Computed values

formula, space group, functional, E_f [eV atom⁻¹]
mercury lead oxide (HgPbO3), "R-3c, rhombohedral", MACE-MPA-0 (machine-learned potential), -0.74